Computed values

With r2SCAN, we obtain for AlGa5P2As4 (R3, rhombohedral) (+1.2% uniaxial strain parallel to [1-100]) a lowest optical phonon frequency at Γ (imaginary shown as negative) of 68.33 cm-1.
With LDA, we obtain for CdO (Fm-3m, cubic) (-2.4% uniaxial strain parallel to [001]) a lowest optical phonon frequency at Γ (imaginary shown as negative) of 262.6 cm-1.
Calculations on Ta5Re (P4/mmm) with HSE06 yield a lowest optical phonon frequency at Γ (imaginary shown as negative) of 80.42 cm-1.
With BEEF-vdW, we obtain for PdFrH (Cmcm, orthorhombic) a lowest optical phonon frequency at Γ (imaginary shown as negative) of 22.72 cm-1.